Simulation summary

| crystal | symmetry | case | functional | remark | result |
|---|---|---|---|---|---|
| amorphous indium gallium oxide with an atomic In:Ga ratio of 1:1 | - | O atom (bonded to 3 In and 1 Ga at 1.87 to 2.52 Å), quenched structure 2, no defects | r2SCAN with semicore states | such values missed their lab check; a learned potential made the glass; the sign means little, as η is near 1 | C_Q (e²qQ/h) of ¹⁷O 2.58 MHz |
| chlorinated monoclinic HfO2(-111), with 2.3 terminal Cl and 6.9 bridging Cl per nm² | - | etch step *HfCl2 + HCl(g) → *HfCl2-Cl + H (on 1 O) (HCl splitting its H-Cl bond), at a site where one Hf atom starts bonded to O at 1.98, O at 2.03, O at 2.06, O at 2.17, O at 2.31, Cl at 2.42, Cl at 2.73 Å, 1.31 nm² cell | r2SCAN+rVV10 | includes the strain of a crowded layer | d(Hf–Cl) of the new bond in the product 2.54 Å |
| underdense amorphous InGaZnO4 of density 5.24 g/cm³ | - | Ga atom (bonded to 4 O; 3.83 Å from the defect) at an O vacancy holding one H (charge -1; as H on metal; the missing O was bonded to 1 In, 1 Ga and 1 Zn; nearest metals Ga at 1.8 Å, Zn at 2.1 Å, In at 2.3 Å, Zn at 2.9 Å and Zn at 3.2 Å) | r²SCAN | not checked against measurements; a learned potential made the glass; it may ionize in a larger cell; metals trap two of the electrons, and in HSE06 such forms are almost never as stable as charge +1; without the cell's charged background, about 0.2 eV higher per unit of positive charge; with the core hole its sign may differ | initial-state chemical shift of the Ga 1s binding energy from its mean in the defect-free film -0.06 eV; initial-state ΔBE(Ga 1s) vs. the same atom without the defect 0.10 eV |
| OH-terminated amorphous SiO2 (4.1 OH nm⁻²) | - | reaction O-H* + HfCl4 → O-HfCl3* + HCl at a full inhibitor layer of butyltrihydroxysilane (bound by Si(nBu)(OH)3 + H* → SiC4H11O2* + H2O; 2.8 per nm²), 1.45 nm² surface unit cell, gas-phase pressure of 10 Pa | transition-state theory on rev-vdW-DF2//r2SCAN+rVV10 | not checked against measurements; one patch of a glass that a learned potential made; the slab has a lower form; with estimated vibrations | log10 of the first-order rate constant for reaction of the adsorbed species, in s⁻¹, at 250 °C 0.6 |
| LaCl3⁺ + AsH3 + 2e⁻ channel in electron ionization of gas-phase LaCl3(AsH3) | - | - | PBE0-D3(BJ)//ωB97X-D3(BJ) | not checked against measurements | thermochemical threshold at 0 K 10.54 eV |
| neutral C atom interacting with a neutral Tc atom in vacuum | - | pair energy minus the sum of the isolated-atom energies, lowest state found | scalar-relativistic PBE0 | not checked against measurements | interaction energy at a separation of 0.15 Å 8531.6 eV; interaction energy at a separation of 0.2 Å 5018.8 eV; interaction energy at a separation of 0.25 Å 3214.8 eV; interaction energy at a separation of 0.3 Å 2118.7 eV; interaction energy at a separation of 0.35 Å 1439.3 eV; interaction energy at a separation of 0.4 Å 1009.0 eV |
| Al2Cu | I4/mcm, No. 140 | aluminum-site tin | GGA-PBEsol | not checked against measurements | ΔEf relative to the most stable Sn site (Cu-rich limit set by E_f = 0 for a native defect) 0.00 eV; ΔEf relative to the most stable Sn site (Al-rich limit set by E_f = 0 for a native defect) 0.00 eV; formation energy above that of the most favorable Sn site, for chemical potentials at the middle of their allowed range 0.00 eV |
| [Ru(CH4N2O)(H2O)5]3+ in water | - | octahedral, doublet, ligand bound by 1 carbonyl O; ligand, in any protonation state: urea | ωB97M-V/SMD//B3LYP-D4 with no outer waters | - | energy of the highest occupied molecular orbital -10.421 eV; lowest virtual orbital energy εL (possibly a diffuse state) -1.691 eV; implicit solvation energy -1822.9 kJ mol⁻¹; dipole moment relative to the centre of mass 5.93 D |
| trimethylaluminium on clean W(110) | - | molecularly adsorbed at 0.88 per nm² | r2SCAN+rVV10 | this method missed its lab check; at best metastable, as a reacted form is lower in r2SCAN+rVV10 | binding energy relative to ½ Al2Me6(g) (negative = more stable than the free dimer) -1.69 eV |
| Σ59 (553)[1-10] symmetric tilt grain boundary in fluorite NiSi2 | - | - | r²SCAN | not checked against measurements | γGB 0.879 J/m2; excess volume divided by interface area, δV 0.44 Å |
| IrLaSi | P2_13, No. 198 | structure optimized with r2SCAN | LAK + Boltzmann transport with a constant mean free path | the same calculation in r2SCAN missed its lab check | low-field Hall coefficient R0 at T = 295 K 8.76 ×10⁻¹⁰ m³/C |
| amorphous Ga-Zn oxide (Ga:Zn = 2:1) | - | Ga atom (bonded to 4 O; to 5 O without the defect; 3.24 Å from the defect) at interstitial H (charge -1; as H on metal; nearest metals Ga at 1.6 Å, Ga at 2.1 Å, Ga at 2.9 Å, Zn at 3.1 Å and Zn at 3.2 Å) | r²SCAN | not checked against measurements; a learned potential made the glass; usually not the lowest form at this charge; includes a lasting rearrangement of the glass; without the cell's charged background, about 0.2 eV higher per unit of positive charge; with the core hole its sign may differ | initial-state chemical shift of the Ga 1s binding energy from its mean in the defect-free film 0.12 eV; initial-state ΔBE(Ga 1s) vs. the same atom without the defect 0.01 eV |
| gaseous HfCl3(NC4H8) | - | name: trichloro(pyrrolidino)hafnium | binary-encounter-Bethe (BEB) theory on Hartree-Fock orbitals with an ωB97M-V threshold | not checked against measurements; Hartree-Fock's electronic state may differ from DFT's | 10 eV total electron ionisation (EI) cross-section 0.151 Å²; 12 eV total electron ionisation (EI) cross-section 0.456 Å²; 15 eV total electron ionisation (EI) cross-section 2.47 Å²; 20 eV total electron ionisation (EI) cross-section 7.99 Å²; 30 eV total electron ionisation (EI) cross-section 15.8 Å²; 50 eV total electron ionisation (EI) cross-section 22.3 Å² |
| neutral O atom interacting with a neutral K atom in vacuum | - | pair energy minus the sum of the isolated-atom energies, lowest state found | scalar-relativistic CCSD(T) | not checked against measurements | interaction energy at a separation of 1.4 Å 3.486 eV; interaction energy at a separation of 1.5 Å 1.518 eV; interaction energy at a separation of 1.6 Å 0.012 eV; interaction energy at a separation of 1.8 Å -1.841 eV |
| the gas-phase silylation Rh(CH2CHCH2)3 + Si2H6 → Rh(CH2CHCH2)2(SiH3) + SiH3CH2CHCH2 | - | - | transition-state theory with Eckart tunneling on r2SCAN-D4//ωB97X-D3(BJ) | not checked against measurements | log₁₀[k∞(100 °C)/(cm³ molec⁻¹ s⁻¹)] -22.0; log₁₀[k∞(200 °C)/(cm³ molec⁻¹ s⁻¹)] -20.6; log₁₀[k∞(300 °C)/(cm³ molec⁻¹ s⁻¹)] -19.7; log₁₀[k∞(400 °C)/(cm³ molec⁻¹ s⁻¹)] -19.0 |
| AlSb | F-43m | Sn on Sb's site, charge -1, no free-carrier scattering, 1e20 defects/cm³ | r2SCAN + T-matrix and Boltzmann transport | this method missed its lab check on dopants that give free carriers; the change in the bonds probably reaches beyond the atoms calculated | mean phonon-defect scattering rate at 0.5 THz (mass perturbation only) 4.3e-05 ns⁻¹; mean phonon-defect scattering rate at 1 THz (mass perturbation only) 0.00089 ns⁻¹; mean phonon-defect scattering rate at 1.5 THz (mass perturbation only) 0.0095 ns⁻¹; mean phonon-defect scattering rate at 2 THz (mass perturbation only) 0.054 ns⁻¹; mean phonon-defect scattering rate at 3 THz (mass perturbation only) 0.085 ns⁻¹ |
| beta-CSi | - | silicon-site copper | HSE | - | shortest Cu–C bond length, q = +1 2.00 Å; Δr(Cu) from the lattice site, q = +1 0.01 Å; shortest Cu–C bond length, q = 0 2.01 Å; Δr(Cu) from the lattice site, q = 0 0.01 Å; shortest Cu–C bond length, q = -1 1.99 Å; Δr(Cu) from the lattice site, q = -1 0.06 Å |
| one Cr atom on defect-free freestanding single-layer 1H-MoTe2 | - | - | r2SCAN+rVV10 | not checked against measurements; the top is a crossing of two electronic states; assumes that the spin changes freely | barrier to cross the sheet from its most stable binding site 2.52 eV |
| solid Sn(C12H26N2) (C12H26N2 has SMILES CC([N-]C(C)(C)C)C(C)[N-]C(C)(C)C) | - | molecular solid crystallizing in P21/c, primitive cell containing 8 formula units | rev-vdW-DF2 | this method missed its lab check on differences between like compounds; this functional's sublimation energies depend on the pseudopotentials | electronic energy change on sublimation (no vibrational terms) 99.5 kJ mol⁻¹; subl. enthalpy (298 K, ΔE_static − 2RT approximation) 94.5 kJ mol⁻¹; cohesive energy of the crystal relative to unrelaxed molecules 101.8 kJ mol⁻¹; ΔE_intra (crystal conformation → relaxed gas-phase conformation) -2.3 kJ mol⁻¹ |
| gas-phase reaction HfCl4 + SiH(OSiH3)3 → HfHCl3 + SiCl(OSiH3)3 | - | second reactant: a molecular model of a hydride; surface modeled: silica | r2SCAN-D4//ωB97X-D3(BJ) | not checked against measurements; the saddle lies below the separated products; another of the model's groups binds in the highest saddle, which may lie too low | enthalpy of the singlet transition state relative to the separated reactants at 298 K 59.5 kJ mol⁻¹ |
| bare NiAl(110) | - | surface Ni atom (bonded to 6 Al and 3 Ni, and to N of the adsorbate; 0.2 Å below the adsorbate-free surface's top heavy atom; one of 2 alike) beside reacted NF3 (split into N (on Al and Ni) and 3 × F (on Al)), coverage 1.08 per nm² | r2SCAN ΔSCF on r2SCAN+rVV10 geometries | its lab check passed, but had no case like this; other products may be lower | Ni 2p3/2 core-level binding energy relative to EF (calibrated against one experimental peak) 852.64 eV; Ni 2p3/2 BE shift from the substrate signal -0.23 eV; Ni 2p3/2 CLS in the initial-state approximation, relative to the substrate peak -0.14 eV; Ni 2p3/2 core-level shift from the substrate line (final-state part only) -0.09 eV |
| β-N4Si3 | - | silicon-site germanium adjacent to a nitrogen vacancy, charge state -1, at the N site coordinated by 3 Si at 1.73–1.74 Å | r²SCAN | the vacancy's electrons may be shared out unevenly | QTAIM charge of a single Si atom 2.0 Å away from the defect centre 2.37 e; QTAIM charge of a single Si atom 2.3 Å away from the defect centre 2.08 e; mean Bader charge on 2 N atoms at 2.3 Å from the defect centre -2.13 e; QTAIM charge of a single N atom 2.4 Å away from the defect centre -2.15 e; QTAIM charge of a single N atom 2.7 Å away from the defect centre -2.29 e; QTAIM charge of a single N atom 2.9 Å away from the defect centre -2.31 e |
| sinoite (N2OSi2) | - | silicon-site tin, ground-state configuration in each charge state | r²SCAN | a doubtful state; not checked against measurements | (0/-2) thermodynamic transition level above the valence band edge 4.07 eV; pressure coefficient of ε(0/-2) − EV 27 meV/GPa; pressure coefficient of EC − ε(0/-2) 40 meV/GPa |
| 180° domain wall on the (11-20) plane in wurtzite Al0.750Sc0.125Y0.125N | - | armchair inversion domain wall, one random 240-site supercell | r2SCAN+rVV10 | not checked against measurements | σDW 242 mJ/m²; mean Eb for domain wall motion by one step, wall kept flat 206 mJ/m² |
| amorphous In-Ga oxide (In:Ga = 1:5) | - | Ga atom (bonded to 4 O; 3.12 Å from the defect) at interstitial H (charge -1; as a hydroxyl; nearest metals Ga at 2.5 Å, Ga at 2.5 Å, Ga at 2.7 Å, Ga at 3.0 Å and Ga at 3.1 Å) | r²SCAN | such values missed their lab check; a learned potential made the glass; metals trap two of the electrons, and in HSE06 such forms are almost never as stable as charge +1; includes a lasting rearrangement of the glass | ⁷¹Ga C_Q 12.1 MHz; quadrupolar asymmetry 0.77 |
| amorphous gallium zinc oxide with an atomic Ga:Zn ratio of 5:1 | - | O atom (bonded to 3 Ga and 1 Zn; to 2 Ga and 1 Zn without the defect; 2.32 Å from the defect) at interstitial H (charge +1; as a hydroxyl; nearest metals Ga at 2.3 Å, Ga at 2.4 Å, Ga at 2.5 Å, Ga at 2.5 Å and Ga at 3.1 Å) | r²SCAN | not checked against measurements; a learned potential made the glass; without the cell's charged background, about 0.2 eV higher per unit of positive charge; with the core hole its sign may differ | initial-state chemical shift of the O 1s binding energy from its mean in the defect-free film -0.24 eV; initial-state ΔBE(O 1s) vs. the same atom without the defect -0.04 eV |
| N-doped amorphous Ga-Zn-O (one N_O, Ga:Zn = 1:2) | - | in place of an O atom that had two Ga neighbors at 1.83 and 1.85 Å and one Zn neighbor at 1.99 Å | HISS | a learned potential made the glass; not checked against measurements, and a related check on crystals missed; a single hole may be bound too weakly; one site in one model | (+1/0) thermodynamic transition level below the conduction band edge 2.05 eV; (0/-1) thermodynamic transition level below the conduction band edge 1.93 eV; (+1/0) thermodynamic transition level above the valence band edge 1.64 eV; (0/-1) thermodynamic transition level above the valence band edge 1.76 eV |
| gas-phase reaction Sr(NMe2)2 → SrH(NMe2) + MeN=CH2 | - | - | PBE0-D3(BJ) | not checked against measurements; the saddle lies below the separated products | enthalpy of activation at 298 K (one step) 101.2 kJ mol⁻¹; entropy of activation at 298 K and 1 bar (one step) 4 J/(mol K) |
| AlAs | - | aluminum-site cobalt, ground-state configuration in each charge state | HSE | not checked against measurements | elastic dipole P at charge -1, Fermi level at the valence band maximum, with Pij = P δij (positive for expansion of the host) -0.1 eV |
| AlN | - | nitrogen-site carbon, total spin moment of 1 μB in the +4 charge state and 0 μB in the +3 charge state | HISS | it has rearranged away from the named sites; one charge is never the lowest (negative U); an unsure charge correction; such values missed their lab check | vertical emission energy for radiative electron capture at charge state +4 4.33 eV; E_opt (vertical), hole photoionization to the valence band from charge +4 2.29 eV |
| BF3 adsorbed on bare Ni(111) | - | coverage 1.20 per nm², intact | r2SCAN+rVV10 | - | Bader charge on the adsorbate (net, positive for electron loss) -0.08 e; adsorption-induced work function change -0.11 eV; adsorbate magnetic moment, Hirshfeld spin analysis, magnitude 0.00 μ_B |
| perovskite SrTiO3:Mg,Nb (1 Mg_Ti + 2 Nb_Ti per 4 f.u.) | - | stress-free P1 cell, most stable ordering found, pseudocubic frame with a ≤ b ≤ c | GGA-PBEsol | not checked against measurements; functionals disagree on how polar it is; the cell is polar, so this may be a frozen ferroelectric's response; omits the quantum motion that keeps real SrTiO3 non-polar; includes local shifts around the defects | ionic polarisation using formal charges 11.1 μC/cm2 |